PBEsol gives Sn2BiGaSe2S3 [Cm, No. 8] (at the lattice parameters of Sn2BiSbSe2S3) an absorption edge at α = 10 μm⁻¹ of 1.507 eV, a R(589 nm) of 49.81 %, a refractive index at a wavelength of 589 nm of 4.530, an optical extinction coefficient at a wavelength of 589 nm of 2.349, a refractive index at a wavelength of 193 nm of 1.294 and an optical extinction coefficient at a wavelength of 193 nm of 1.891. DD-PBE0 gives PbS2O8 [C2/m, No. 12] an absorption edge at α = 10 μm⁻¹ of 3.656 eV, a R(589 nm) of 10.26 %, a refractive index at a wavelength of 589 nm of 1.943, an optical extinction coefficient at a wavelength of 589 nm of 0.000, a refractive index at a wavelength of 193 nm of 1.552 and an optical extinction coefficient at a wavelength of 193 nm of 0.200. r2SCAN gives double perovskite Sr2AlTaO6 [Fm-3m] (-1% uniaxial strain along [110]) an absorption edge at α = 10 μm⁻¹ of 4.871 eV, a R(589 nm) of 12.63 %, a refractive index at a wavelength of 589 nm of 2.103, an optical extinction coefficient at a wavelength of 589 nm of 0.000, a refractive index at a wavelength of 193 nm of 1.639 and an optical extinction coefficient at a wavelength of 193 nm of 0.842. SCAN predicts that LiAlSe2 (lithium aluminum diselenide) [Fdd2, No. 43] has an absorption edge at α = 10 μm⁻¹ of 4.438 eV, a R(589 nm) of 15.77 %, a refractive index at a wavelength of 589 nm of 2.317, an optical extinction coefficient at a wavelength of 589 nm of 0.000, a refractive index at a wavelength of 193 nm of 2.473 and an optical extinction coefficient at a wavelength of 193 nm of 2.027.